According to r2SCAN+rVV10, a surface N atom (bonded to 5 Ti, and to W of the adsorbate; level with the adsorbate-free surface's top heavy atom) beside the adsorbed product of the step W(NtBu)2(NMe2)2 → W(NtBu)2(NMe2)* + NMe2* on pristine TiN(100) (adsorption density 0.86 nm⁻²) (remark: the product may have lower forms) has a shortest N–Ti bond of 2.03 Å, a longest N–Ti bond length of 2.21 Å and a distance from surface N to the bonded W atom of the adsorbate of 2.07 Å.